First-principles data

At the HISS level, Mg2C3 in C2/m, no. 12 (+3% (100) biaxial strain, out-of-plane dimension fixed) shows a lowest optical phonon at the zone centre (negative if imaginary) of 213.2 cm⁻¹.